Simulation summary

Formula & Symmetry & System & Functional & V/N [Å^3/atom] \\
\hline
MoReW$_{6}$ & P2/m & 2/2 SL & r²SCAN & 15.7 \\
SSeZn$_{2}$ & P3m1 & 2/2 SL & CHGNet 0.3.0 (machine-learned potential) & 21.9 \\